DFT results

With r2SCAN, we obtain for Sr2Au3Ag in Fmmm, #69 a ΔHf of -0.69 eV/atom.